Relaxed structures from a DFT study of HI adsorbed on Mo(110) precovered with 4.5 N(CH3)2 per nm²

They can include metastable forms and reference structures, such as a clean host or a free molecule. Learned potentials proposed many of the starting structures, and made any amorphous part.

A slab (C10H31IMo64N5), relaxed in rev-vdW-DF2 with the first 32 atoms held:
111
Lattice="10.9074 0 0 -3.6358 10.2836 0 0 0 27.5" pbc="T T F"
Mo 0 0 6
Mo 2.727 0 6
Mo 5.454 0 6
Mo 8.181 0 6
Mo -0.909 2.571 6
Mo 1.818 2.571 6
Mo 4.545 2.571 6
Mo 7.272 2.571 6
Mo -1.818 5.142 6
Mo 0.909 5.142 6
Mo 3.636 5.142 6
Mo 6.363 5.142 6
Mo -2.727 7.713 6
Mo 0 7.713 6
Mo 2.727 7.713 6
Mo 5.454 7.713 6
Mo 0.909 1.285 8.226
Mo 3.636 1.285 8.226
Mo 6.363 1.285 8.226
Mo 9.089 1.285 8.226
Mo 0 3.856 8.226
Mo 2.727 3.856 8.226
Mo 5.454 3.856 8.226
Mo 8.181 3.856 8.226
Mo -0.909 6.427 8.226
Mo 1.818 6.427 8.226
Mo 4.545 6.427 8.226
Mo 7.272 6.427 8.226
Mo -1.818 8.998 8.226
Mo 0.909 8.998 8.226
Mo 3.636 8.998 8.226
Mo 6.363 8.998 8.226
Mo 4.527 2.584 10.437
Mo 0.934 5.135 10.45
Mo 3.651 5.127 10.436
Mo 2.723 7.727 10.444
Mo 1.782 2.596 10.471
Mo 7.255 2.593 10.483
Mo 9.962 2.603 10.488
Mo -1.782 5.104 10.494
Mo 6.387 5.116 10.471
Mo -0.025 7.739 10.482
Mo 5.44 7.721 10.457
Mo 8.154 7.73 10.469
Mo -3.606 10.252 10.488
Mo -0.885 10.269 10.451
Mo 1.839 10.276 10.453
Mo 4.559 10.274 10.455
Mo 0.908 1.297 12.533
Mo 3.608 1.292 12.519
Mo 6.374 1.272 12.519
Mo -0.906 6.398 12.538
Mo 1.808 6.436 12.531
Mo 4.559 6.437 12.541
Mo 7.306 6.417 12.536
Mo 9.109 1.277 12.551
Mo 2.739 3.824 12.667
Mo 5.401 3.887 12.656
Mo 0.904 8.954 12.668
Mo 3.64 8.99 12.666
Mo 6.392 9.041 12.713
Mo 0.004 3.86 12.932
Mo 8.102 3.868 12.934
Mo -1.793 9.005 12.885
N 6.397 3.71 14.543
N 1.656 4.119 14.517
N 7.608 8.833 14.518
N -0.214 9.198 14.506
H 3.58 1.081 14.631
N 9.491 3.632 14.6
H 1.618 6.298 14.606
H 9.307 1.476 14.737
H 6.703 1.582 14.743
H 7.638 6.69 14.69
H 0.485 0.593 15.002
H 5.775 5.702 14.959
H 1.71 2.098 15.135
H -1.411 5.673 15.137
H -0.315 7.167 15.074
C 3.658 0.154 15.246
C 1.884 5.391 15.204
C 6.272 2.455 15.29
C 7.501 7.605 15.305
C 9.485 2.381 15.361
I 3.866 8.666 15.41
H 5.214 2.252 15.525
C 1.911 3.095 15.539
C 5.918 4.744 15.477
H 2.936 5.494 15.525
C -0.086 8.141 15.518
C -3.346 9.919 15.501
C -1.438 4.689 15.617
H 4.666 0.146 15.701
H 6.524 7.546 15.817
H -0.465 2.221 15.88
H 2.967 3.123 15.877
H 4.94 4.446 15.903
H 0.94 8.105 15.932
H 6.572 9.975 15.996
H 2.92 0.298 16.06
H 8.694 2.389 16.129
H 1.241 5.494 16.102
H -2.619 7.546 16.08
H 8.555 4.628 16.235
H 6.814 2.497 16.255
H -0.574 4.596 16.301
H 6.612 4.892 16.329
H -2.588 9.764 16.292
H 1.281 3.264 16.436
H -0.773 8.326 16.367
H 3.091 9.856 16.469

A slab (C10H31IMo64N5), relaxed in rev-vdW-DF2 with the first 32 atoms held:
111
Lattice="10.9074 0 0 -3.6358 10.2836 0 0 0 27.5" pbc="T T F"
Mo 0 0 6
Mo 2.727 0 6
Mo 5.454 0 6
Mo 8.181 0 6
Mo -0.909 2.571 6
Mo 1.818 2.571 6
Mo 4.545 2.571 6
Mo 7.272 2.571 6
Mo -1.818 5.142 6
Mo 0.909 5.142 6
Mo 3.636 5.142 6
Mo 6.363 5.142 6
Mo -2.727 7.713 6
Mo 0 7.713 6
Mo 2.727 7.713 6
Mo 5.454 7.713 6
Mo 0.909 1.285 8.226
Mo 3.636 1.285 8.226
Mo 6.363 1.285 8.226
Mo 9.089 1.285 8.226
Mo 0 3.856 8.226
Mo 2.727 3.856 8.226
Mo 5.454 3.856 8.226
Mo 8.181 3.856 8.226
Mo -0.909 6.427 8.226
Mo 1.818 6.427 8.226
Mo 4.545 6.427 8.226
Mo 7.272 6.427 8.226
Mo -1.818 8.998 8.226
Mo 0.909 8.998 8.226
Mo 3.636 8.998 8.226
Mo 6.363 8.998 8.226
Mo 2.706 0.012 10.44
Mo -0.889 2.559 10.445
Mo 1.838 2.558 10.436
Mo 6.358 5.133 10.443
Mo 2.724 7.713 10.45
Mo 5.436 0.021 10.488
Mo 8.148 0.032 10.487
Mo 10.875 0.025 10.469
Mo 7.303 2.529 10.502
Mo 4.545 2.558 10.492
Mo 0.919 5.15 10.474
Mo 3.623 5.151 10.472
Mo 9.083 5.152 10.463
Mo -2.715 7.694 10.46
Mo 0.022 7.707 10.453
Mo 5.472 7.702 10.45
Mo -0.014 3.825 12.522
Mo 8.17 3.805 12.547
Mo 5.495 3.857 12.548
Mo -1.814 9.021 12.527
Mo 3.609 8.999 12.548
Mo 6.38 8.977 12.537
Mo 4.626 6.428 12.551
Mo 0.908 8.952 12.56
Mo 0.917 1.236 12.664
Mo 3.587 1.381 12.661
Mo 2.747 3.962 12.701
Mo -0.919 6.35 12.684
Mo 1.779 6.445 12.683
Mo 7.314 6.492 12.699
Mo 6.299 1.242 12.92
Mo 9.065 1.265 12.912
N 4.674 1.348 14.531
N -0.234 1.358 14.5
N 2.475 5.436 14.49
N -2.235 6.433 14.463
H 4.406 8.955 14.488
N 7.669 0.824 14.58
H 4.622 5.838 14.586
H -0.319 3.481 14.678
H 8.495 4.335 14.795
H -1.91 8.531 14.768
H 4.966 3.437 14.867
H 0.924 9.52 14.893
H 6.959 9.575 14.984
H 0.443 5.244 15.078
C 3.68 5.884 15.197
C 4.037 9.766 15.182
C -0.008 2.585 15.257
C 4.495 2.557 15.35
C -2.08 7.597 15.341
C 4.366 0.206 15.4
C -0.046 0.257 15.446
H 7.361 2.775 15.353
C 8.509 5.285 15.361
H 1.058 2.693 15.531
H 3.422 2.794 15.499
C 1.424 5.448 15.525
H 3.556 6.904 15.605
H 3.055 9.487 15.592
H 3.299 0.211 15.698
C 7.575 1.762 15.711
H 1.012 0.187 15.774
H 7.563 5.358 15.934
H 3.916 5.21 16.048
H 1.369 6.445 16.004
H -1.204 7.469 16.009
H 7.928 7.757 15.97
H 4.774 9.696 16.005
H -1.563 5.21 16.088
H -0.609 2.629 16.189
H 4.971 0.22 16.33
H 8.511 1.77 16.295
H 1.636 4.708 16.323
H 10.247 0.403 16.357
H 6.77 1.458 16.403
H 4.958 2.448 16.35
H 2.09 1.617 17.315
I 2.202 2.001 18.898

A slab (C10H31IMo64N5), relaxed in rev-vdW-DF2 with the first 32 atoms held:
111
Lattice="10.9074 0 0 -3.6358 10.2836 0 0 0 27.5" pbc="T T F"
Mo 0 0 6
Mo 2.727 0 6
Mo 5.454 0 6
Mo 8.181 0 6
Mo -0.909 2.571 6
Mo 1.818 2.571 6
Mo 4.545 2.571 6
Mo 7.272 2.571 6
Mo -1.818 5.142 6
Mo 0.909 5.142 6
Mo 3.636 5.142 6
Mo 6.363 5.142 6
Mo -2.727 7.713 6
Mo 0 7.713 6
Mo 2.727 7.713 6
Mo 5.454 7.713 6
Mo 0.909 1.285 8.226
Mo 3.636 1.285 8.226
Mo 6.363 1.285 8.226
Mo 9.089 1.285 8.226
Mo 0 3.856 8.226
Mo 2.727 3.856 8.226
Mo 5.454 3.856 8.226
Mo 8.181 3.856 8.226
Mo -0.909 6.427 8.226
Mo 1.818 6.427 8.226
Mo 4.545 6.427 8.226
Mo 7.272 6.427 8.226
Mo -1.818 8.998 8.226
Mo 0.909 8.998 8.226
Mo 3.636 8.998 8.226
Mo 6.363 8.998 8.226
Mo 2.706 0.012 10.44
Mo -0.889 2.559 10.445
Mo 1.838 2.558 10.435
Mo 6.359 5.133 10.443
Mo 2.724 7.714 10.45
Mo 5.436 0.022 10.488
Mo 8.148 0.033 10.487
Mo 10.875 0.025 10.469
Mo 7.303 2.529 10.502
Mo 4.545 2.558 10.492
Mo 0.919 5.15 10.474
Mo 3.623 5.151 10.472
Mo 9.083 5.152 10.463
Mo -2.714 7.694 10.461
Mo 0.022 7.707 10.453
Mo 5.472 7.702 10.45
Mo -0.013 3.825 12.521
Mo 8.171 3.804 12.548
Mo 5.495 3.856 12.549
Mo -1.814 9.021 12.527
Mo 3.609 8.999 12.547
Mo 6.381 8.976 12.537
Mo 4.626 6.428 12.551
Mo 0.908 8.952 12.56
Mo 0.917 1.236 12.664
Mo 3.586 1.381 12.66
Mo 2.746 3.962 12.702
Mo -0.92 6.35 12.684
Mo 1.779 6.445 12.682
Mo 7.314 6.491 12.699
Mo 6.298 1.243 12.921
Mo 9.065 1.266 12.914
N 4.671 1.344 14.53
N -0.233 1.355 14.499
N 2.472 5.436 14.49
N -2.235 6.428 14.464
H 4.409 8.953 14.485
N 7.669 0.822 14.581
H 4.619 5.839 14.588
H -0.301 3.479 14.683
H 8.499 4.328 14.792
H -1.911 8.525 14.773
H 4.946 3.435 14.868
H 0.921 9.514 14.886
H 6.961 9.569 14.977
H 0.439 5.246 15.075
C 3.676 5.883 15.199
C 4.037 9.762 15.18
C -0.008 2.578 15.263
C -2.083 7.591 15.344
C 4.365 0.199 15.397
C -0.047 0.25 15.443
C 4.488 2.55 15.353
H 7.359 2.771 15.357
C 8.508 5.278 15.359
H 3.414 2.774 15.514
C 1.419 5.45 15.523
H 1.055 2.677 15.554
H 3.553 6.903 15.608
H 3.054 9.481 15.587
H 3.301 0.206 15.702
C 7.572 1.757 15.713
H 1.008 0.182 15.779
H 7.56 5.348 15.929
H 3.911 5.207 16.049
H 1.364 6.449 16.001
H -1.208 7.462 16.014
H 7.924 7.75 15.972
H 4.772 9.692 16.004
H -1.566 5.204 16.089
H -0.625 2.625 16.185
H 4.975 0.209 16.324
H 10.238 0.392 16.35
H 8.507 1.763 16.3
H 4.96 2.442 16.349
H 1.63 4.711 16.323
H 6.765 1.452 16.402
I 1.946 1.859 18.567
H 2.305 1.944 20.154

A slab (C10H31IMo64N5), relaxed in rev-vdW-DF2 with the first 32 atoms held:
111
Lattice="10.9074 0 0 -3.6358 10.2836 0 0 0 27.5" pbc="T T F"
Mo 0 0 6
Mo 2.727 0 6
Mo 5.454 0 6
Mo 8.181 0 6
Mo -0.909 2.571 6
Mo 1.818 2.571 6
Mo 4.545 2.571 6
Mo 7.272 2.571 6
Mo -1.818 5.142 6
Mo 0.909 5.142 6
Mo 3.636 5.142 6
Mo 6.363 5.142 6
Mo -2.727 7.713 6
Mo 0 7.713 6
Mo 2.727 7.713 6
Mo 5.454 7.713 6
Mo 0.909 1.285 8.226
Mo 3.636 1.285 8.226
Mo 6.363 1.285 8.226
Mo 9.089 1.285 8.226
Mo 0 3.856 8.226
Mo 2.727 3.856 8.226
Mo 5.454 3.856 8.226
Mo 8.181 3.856 8.226
Mo -0.909 6.427 8.226
Mo 1.818 6.427 8.226
Mo 4.545 6.427 8.226
Mo 7.272 6.427 8.226
Mo -1.818 8.998 8.226
Mo 0.909 8.998 8.226
Mo 3.636 8.998 8.226
Mo 6.363 8.998 8.226
Mo 10.883 0.007 10.426
Mo -0.887 2.561 10.44
Mo 9.077 5.159 10.442
Mo 0.019 7.713 10.441
Mo 2.705 0.025 10.48
Mo 5.424 0.038 10.49
Mo 8.149 0.032 10.47
Mo 1.842 2.548 10.473
Mo 4.581 2.533 10.502
Mo 7.291 2.554 10.454
Mo 3.616 5.149 10.466
Mo 0.876 5.164 10.45
Mo 6.334 5.158 10.485
Mo -2.691 7.686 10.467
Mo 2.757 7.697 10.478
Mo 5.47 7.69 10.464
Mo 8.167 3.833 12.518
Mo -0.015 3.881 12.518
Mo 2.768 3.86 12.532
Mo -1.801 8.984 12.52
Mo 0.899 9.034 12.545
Mo 3.624 8.995 12.55
Mo 6.357 9.018 12.521
Mo 5.448 3.825 12.557
Mo 1.798 6.45 12.588
Mo 9.108 1.223 12.672
Mo 0.877 1.359 12.656
Mo 7.302 6.364 12.659
Mo 3.564 1.285 12.946
Mo 6.37 1.279 12.947
Mo -0.928 6.448 12.864
Mo 4.635 6.446 12.856
N 1.909 1.423 14.543
N 7.995 1.397 14.525
N 6.214 6.563 14.503
N 4.95 1.087 14.614
H 8.174 3.546 14.698
H 6.355 8.718 14.666
H 1.329 9.22 14.714
H 1.978 3.557 14.784
H -0.585 4.221 14.91
N -0.755 6.313 14.873
H -2.032 9.638 14.923
H 6.204 4.503 14.973
I 2.927 6.772 15.093
H 4.255 9.625 15.057
H 4.673 3.12 15.167
C 1.719 2.637 15.345
C 8.28 2.61 15.289
C 6.368 7.79 15.281
H -0.729 8.36 15.284
C 1.546 0.323 15.442
C 1.291 10.116 15.369
C 8.184 0.308 15.494
C 6.292 5.472 15.481
C 4.891 2.146 15.63
C -0.572 5.082 15.599
H 9.313 2.576 15.679
H 0.662 2.727 15.655
H 9.244 0.242 15.809
H 0.5 0.442 15.79
C -0.708 7.409 15.816
H 7.329 7.788 15.828
H 7.261 5.493 16.018
H 5.548 7.91 16.02
H 0.385 10.048 15.99
H 2.16 10.019 16.041
H 0.399 5.08 16.137
H 5.837 2.209 16.193
H 7.604 2.734 16.158
H 2.927 5.322 16.166
H 5.484 5.553 16.236
H 2.188 0.287 16.346
H 2.326 2.625 16.27
H 7.588 0.489 16.41
H 4.099 1.929 16.368
H -1.369 4.926 16.359
H 0.214 7.37 16.434
H -1.566 7.367 16.521

A slab (C10H31IMo64N5), relaxed in rev-vdW-DF2 with the first 32 atoms held:
111
Lattice="10.9074 0 0 -3.6358 10.2836 0 0 0 27.5" pbc="T T F"
Mo 0 0 6
Mo 2.727 0 6
Mo 5.454 0 6
Mo 8.181 0 6
Mo -0.909 2.571 6
Mo 1.818 2.571 6
Mo 4.545 2.571 6
Mo 7.272 2.571 6
Mo -1.818 5.142 6
Mo 0.909 5.142 6
Mo 3.636 5.142 6
Mo 6.363 5.142 6
Mo -2.727 7.713 6
Mo 0 7.713 6
Mo 2.727 7.713 6
Mo 5.454 7.713 6
Mo 0.909 1.285 8.226
Mo 3.636 1.285 8.226
Mo 6.363 1.285 8.226
Mo 9.089 1.285 8.226
Mo 0 3.856 8.226
Mo 2.727 3.856 8.226
Mo 5.454 3.856 8.226
Mo 8.181 3.856 8.226
Mo -0.909 6.427 8.226
Mo 1.818 6.427 8.226
Mo 4.545 6.427 8.226
Mo 7.272 6.427 8.226
Mo -1.818 8.998 8.226
Mo 0.909 8.998 8.226
Mo 3.636 8.998 8.226
Mo 6.363 8.998 8.226
Mo 2.706 0.012 10.441
Mo -0.888 2.559 10.445
Mo 1.838 2.558 10.435
Mo 6.359 5.132 10.444
Mo 2.724 7.713 10.449
Mo 5.436 0.021 10.489
Mo 8.148 0.033 10.488
Mo 10.875 0.025 10.47
Mo 7.304 2.529 10.501
Mo 4.545 2.558 10.491
Mo 0.919 5.149 10.474
Mo 3.624 5.151 10.471
Mo 9.084 5.152 10.463
Mo -2.714 7.694 10.461
Mo 0.022 7.706 10.452
Mo 5.471 7.702 10.451
Mo -0.013 3.823 12.521
Mo 8.172 3.801 12.549
Mo 5.496 3.855 12.549
Mo 4.626 6.426 12.549
Mo -1.814 9.018 12.527
Mo 3.609 8.999 12.548
Mo 6.383 8.974 12.537
Mo 0.907 8.95 12.562
Mo 0.915 1.234 12.667
Mo 3.584 1.379 12.661
Mo 2.748 3.958 12.698
Mo -0.921 6.348 12.684
Mo 1.778 6.442 12.678
Mo 7.314 6.489 12.7
Mo 6.294 1.245 12.921
Mo 9.065 1.268 12.915
N -0.236 1.342 14.502
N 4.66 1.333 14.532
N 2.47 5.431 14.49
N -2.234 6.42 14.464
H 4.427 8.955 14.47
N 7.665 0.819 14.577
H 4.614 5.83 14.589
H -0.289 3.462 14.694
H 8.501 4.319 14.79
H -1.91 8.516 14.776
H 4.897 3.426 14.879
H 0.909 9.498 14.876
H 6.955 9.552 14.967
H 0.439 5.217 15.065
C 3.67 5.882 15.197
C 4.029 9.755 15.164
C -0.013 2.559 15.277
C -2.082 7.582 15.346
C -0.06 0.23 15.442
C 4.361 0.182 15.394
C 4.469 2.529 15.369
H 7.347 2.761 15.369
C 8.509 5.269 15.358
C 1.415 5.439 15.513
H 3.038 9.465 15.544
H 1.044 2.644 15.59
H 3.395 2.727 15.554
H 3.549 6.911 15.588
H 3.3 0.189 15.71
C 7.562 1.745 15.717
H 0.99 0.165 15.792
H 7.562 5.338 15.928
H 1.333 6.449 15.971
H -1.207 7.451 16.016
H 7.927 7.74 15.975
H 4.742 9.68 16.006
H -1.565 5.195 16.087
H 3.901 5.22 16.059
H -0.646 2.605 16.187
H 4.982 0.183 16.312
H 10.212 0.366 16.339
H 8.495 1.748 16.307
H 1.632 4.72 16.33
H 6.755 1.43 16.401
H 4.967 2.423 16.353
H 2.284 7.57 17.409
I 2.404 8.382 18.823

A slab (C10H30Mo64N5), relaxed in rev-vdW-DF2 with the first 32 atoms held:
109
Lattice="10.9074 0 0 -3.6358 10.2836 0 0 0 27.5" pbc="T T F"
Mo 0 0 6
Mo 2.727 0 6
Mo 5.454 0 6
Mo 8.181 0 6
Mo -0.909 2.571 6
Mo 1.818 2.571 6
Mo 4.545 2.571 6
Mo 7.272 2.571 6
Mo -1.818 5.142 6
Mo 0.909 5.142 6
Mo 3.636 5.142 6
Mo 6.363 5.142 6
Mo -2.727 7.713 6
Mo 0 7.713 6
Mo 2.727 7.713 6
Mo 5.454 7.713 6
Mo 0.909 1.285 8.226
Mo 3.636 1.285 8.226
Mo 6.363 1.285 8.226
Mo 9.089 1.285 8.226
Mo 0 3.856 8.226
Mo 2.727 3.856 8.226
Mo 5.454 3.856 8.226
Mo 8.181 3.856 8.226
Mo -0.909 6.427 8.226
Mo 1.818 6.427 8.226
Mo 4.545 6.427 8.226
Mo 7.272 6.427 8.226
Mo -1.818 8.998 8.226
Mo 0.909 8.998 8.226
Mo 3.636 8.998 8.226
Mo 6.363 8.998 8.226
Mo 4.526 2.581 10.441
Mo 0.93 5.132 10.446
Mo 3.65 5.133 10.437
Mo 2.721 7.731 10.447
Mo 5.445 7.717 10.448
Mo 1.783 2.6 10.47
Mo 7.256 2.588 10.478
Mo 9.964 2.607 10.483
Mo -1.782 5.104 10.491
Mo 6.389 5.113 10.472
Mo -0.026 7.74 10.481
Mo 8.157 7.728 10.467
Mo -3.607 10.253 10.483
Mo -0.889 10.267 10.456
Mo 1.834 10.275 10.453
Mo 4.558 10.272 10.455
Mo 6.381 1.249 12.536
Mo 0.901 1.302 12.531
Mo 3.607 1.29 12.52
Mo -0.909 6.406 12.54
Mo 1.809 6.445 12.529
Mo 7.298 6.417 12.532
Mo 4.55 6.45 12.535
Mo 9.107 1.272 12.552
Mo 3.656 8.993 12.611
Mo 2.743 3.826 12.671
Mo 5.403 3.876 12.655
Mo 0.926 8.955 12.682
Mo 6.359 9.046 12.703
Mo 0.008 3.869 12.935
Mo 8.103 3.869 12.931
Mo -1.798 9.001 12.895
N 6.403 3.678 14.539
N 1.671 4.127 14.525
N 7.568 8.852 14.506
N -0.222 9.196 14.505
H 3.528 1.077 14.641
N 9.492 3.691 14.604
H 1.689 6.309 14.62
H 6.708 1.539 14.721
H 7.577 6.712 14.694
H 9.259 1.555 14.795
H 0.396 0.617 14.986
H 5.78 5.663 14.984
H 1.683 2.104 15.143
H -1.431 5.747 15.08
H -0.23 7.158 15.054
C 1.919 5.395 15.218
C 3.619 0.15 15.254
C 6.271 2.412 15.266
C 7.407 7.632 15.294
C 9.48 2.461 15.399
H 5.212 2.211 15.493
C 1.91 3.097 15.545
C 5.924 4.699 15.488
H 2.972 5.475 15.543
C -0.065 8.138 15.511
C -3.44 9.942 15.479
C -1.436 4.777 15.589
H 4.625 0.156 15.712
H 6.395 7.584 15.737
H -0.465 2.291 15.904
H 2.968 3.102 15.876
H 4.947 4.394 15.91
H 0.956 8.152 15.943
H 6.454 9.986 15.927
H 2.87 0.273 16.061
H 1.274 5.505 16.113
H 8.149 7.575 16.116
H 6.811 2.436 16.234
H 8.706 2.513 16.184
H 8.565 4.724 16.22
H -0.564 4.715 16.265
H 6.619 4.832 16.342
H -0.782 8.277 16.345
H -2.714 9.801 16.305
H 1.29 3.281 16.446
